{"formula": "a regular Hf-O bond near the interface of HfO2 on In-terminated InAs(001)", "case": "3.2 Å into the amorphous HfO2 from interface 1, the upper cation-terminated (001) face of InAs against HfO2, total charge 0, reaction: among the atoms of Hf-O + H2, a step that breaks In-O, In-O, O-Hf, O-Hf, Hf-O and H-H and forms In-O, In-H, O-Hf, O-H, O-Hf, Hf-O and Hf-O", "xc": "RPBE", "remark": "one path at one site in one model; not checked against measurements", "reaction energy, ΔE [eV]": 0.19}
{"formula": "regular Al–O bond, near-interface, Al₂O₃ on Ge(001)", "case": "0.9 Å into the amorphous Al2O3 from interface 1, the upper (001) face of Ge against Al2O3, total charge 0, reaction: Al-O + H2O → Al-OH + H-O", "xc": "r²SCAN", "remark": "one path at one site in one model; an end point may not be fully relaxed; the end is hardly a minimum; the path dips below its start; not checked against measurements", "reaction energy, ΔE [eV]": 0.53}
{"formula": "non-defective Si–O bond near the interface of amorphous SiO₂ on the β-Ga₂O₃(2̄01) surface", "case": "1.7 Å into the amorphous SiO2 from interface 1, total charge 0, reaction: Si-O + H2 → Si-H + H-O", "xc": "r2SCAN+rVV10", "remark": "one path at one site in one model; the bonds that change differ from those named; an end point may not be fully relaxed; the reactants have a lower arrangement; not checked against measurements", "reaction energy, ΔE [eV]": -0.38}
{"formula": "SiO₂ on Si₀.₇₅Ge₀.₂₅(001) with the in-plane lattice parameter of the Si₀.₇₅Ge₀.₂₅ fixed to that of Si", "case": "Si dangling bond (backed by two Si and one Ge, a model of the Pb1 centre) near the interface, 1.0 Å into the Si0.75Ge0.25 from interface 1, total charge 0, reaction: Si-F + H2O → Si-OH + HF", "xc": "HISS", "remark": "one path at one site in one model; not checked against measurements", "reaction energy, ΔE [eV]": 0.41}
{"formula": "regular Hf–O bond near the HfO₂/GaN(0001) interface", "case": "1.4 Å into the amorphous HfO2 from interface 1, the Ga face, (0001), of GaN against HfO2, total charge 0, reaction: among the atoms of Hf-O + H2, a step that breaks H-H and forms O-H, Hf-H and Hf-H", "xc": "r2SCAN+rVV10", "remark": "one path at one site in one model; not checked against measurements", "reaction energy, ΔE [eV]": -0.03}
{"formula": "V_O near the SiO₂/4H-SiC interface, polar (0001) and (000-1) faces", "case": "2.6 Å into the amorphous SiO2 from interface 2, the C face, (000-1), of 4H-SiC against SiO2, total charge 0, reaction: Si-Si + H2O → Si-OH + H-Si", "xc": "RPBE", "remark": "one path at one site in one model; the reactants have a lower arrangement; not checked against measurements", "reaction energy, ΔE [eV]": -1.53}
{"formula": "V_O defect in the interface region of GeO₂ on Ge(001)", "case": "0.6 Å into the amorphous GeO2 from interface 1, total charge 0, reaction: among the atoms of Ge-Ge + HCl, a step that breaks Ge-Ge and O-H and forms Ge-Cl, Ge-O, Ge-H and Ge-O", "xc": "HISS", "remark": "one path at one site in one model; may include a change elsewhere in the stack; not checked against measurements", "reaction energy, ΔE [eV]": -1.89}
{"formula": "Ge dangling-bond centre with two Ge and one Si neighbours near the interface of SiO₂ and relaxed Si₀.₂₅Ge₀.₇₅(001)", "case": "0.5 Å into the Si0.25Ge0.75 from interface 2, total charge 0, reaction: Ge• + HCl → Ge-Cl + H", "xc": "HISS", "remark": "one path at one site in one model; the released atom ends up bonded, not free; an end point may not be fully relaxed; the path dips below its start; the reactants have a lower arrangement; not checked against measurements", "reaction energy, ΔE [eV]": -0.88}